At the ωB97X-D3(BJ) level, the transition state of the gas-phase oxygen transfer CuCl + N2O → CuOCl + N2 (singlet reaction channel) (remark: spin-contaminated) shows a breaking N–O bond length of 1.64 angstrom, an order of the breaking nitrogen-oxygen bond from Mayer analysis of 0.45, a length of the forming Cu–O bond of 1.81 angstrom and a Cu–O Mayer bond order (forming bond) of 0.88.